Calculated properties

Q: What does WC give for a HgMgS2(010) slab (space group Cm) (d_slab = 7.6 Å) (remark: doubtful: it includes the strain energy of another functional's geometry)?
A: The surface energy is 0.48 J m⁻².